{"formula": "Cu", "sg": "Fm-3m", "case": "Co impurity on the (111) surface, (332) vicinal, no reconstruction, step B (close-packed, triangular microfacet), 11.7 Å terraces, 1 Co/7.6 Å of step", "xc": "RPBE on rescaled PBEsol geometries", "remark": "the same calculation in r2SCAN+rVV10 missed its lab check", "energy gain on moving from the preferred terrace site to the preferred step site (positive if more stable at the step) [eV]": 0.13, "ΔE_step per unit step length (Co, terrace → step) [meV/Å]": -17, "log10 of the step-to-terrace site occupancy ratio (most stable site of each, dilute Boltzmann estimate at 25 °C)": 2.2, "log10 of the step-to-terrace site occupancy ratio (most stable site of each, dilute Boltzmann estimate at 200 °C)": 1.4, "log10 of the step-to-terrace site occupancy ratio (most stable site of each, dilute Boltzmann estimate at 400 °C)": 1.0}